With r2SCAN+rVV10, we obtain for Pb2SbF(10-17) surface in R-3m a surface formation energy of 0.37 J/m2. Calculations on the (01-12) surface of Pd6VSe2S6 in R3 with r2SCAN yield a surface formation energy of 0.64 J/m2. Calculations on VGe(1 1 0) surface in P2_13 with r2SCAN yield a surface formation energy of 1.69 J/m2. Calculations on Mn9Ta8Zr2(0 0 1) surface in I4/mmm with r2SCAN yield a surface formation energy of 1.57 J/m2. Calculations on RuMn2O6(1 1 0) surface in P4_2/mnm with r2SCAN yield a surface formation energy of 1.05 J/m2. Calculations on Cs3SI(0 1 0) surface in Pnma with r2SCAN (remark: perhaps lowered by a distortion) yield a surface formation energy of 0.15 J/m2. With r2SCAN, we obtain for NbHfC2(10-14) surface in R-3m a surface formation energy of 1.67 J/m2. Calculations on Cd4Hg3Te6I2(21-30) surface in P3m1 with r2SCAN+rVV10 yield a surface formation energy of 0.30 J/m2.